compound  symmetry  system  functional  remark  log₁₀ c_v for 50% He trapping at 100 °C (c_v in vacancies per host atom)  log₁₀ c_v for 50% He trapping at 400 °C (c_v in vacancies per host atom)  log₁₀ c_v for 50% He trapping at 800 °C (c_v in vacancies per host atom)
TiSi  Pnma  He trapped at a vacancy of Si  PBEsol on rescaled r²SCAN geometries  not checked against measurements  -37.3  -20.8  -13.1
VSi2  P6222  He trapped at a vacancy of V  r²SCAN+rVV10 on rescaled r²SCAN geometries  not checked against measurements  -51.4  -28.4  -17.7
NbAl3  I4/mmm  He trapped at a vacancy of Nb  DFT (r2SCAN)  not checked against measurements  -39.8  -22.4  -14.3
RhSi  Pnma  He trapped at a vacancy of Rh  r²SCAN+rVV10 on rescaled r²SCAN geometries  not checked against measurements  -31.1  -17.5  -11.2
TaN  P-62m  He trapped at a vacancy of Ta, the lowest of the inequivalent Ta sites  PBEsol on rescaled r²SCAN geometries  not checked against measurements  -53.6  -29.7  -18.7